## ordered Mg0.25Zn0.75O (space group I-42m), biaxially strained by +1.5% in the (001) plane
rigid-ion Morse (force field) results
volume per atom: 12 Å³/atom